Simulation summary

[DFT (r2SCAN)] O vacancy with 2 added H atoms near the monoclinic HfO₂(001)/amorphous SiO₂ interface, at a depth of 0.2 Å in monoclinic HfO₂ from interface 1 (remark: one site in one model; a metastable level in HSE06; the passivant doesn't stay bonded at the defect; a nearby site is lower; a lower state of another sort isn't counted; includes a wider rearrangement of the stack; the same calculation in HSE06 missed its lab check): CTL (+3/+2) relative to the m-HfO₂ VBM = 0.05 eV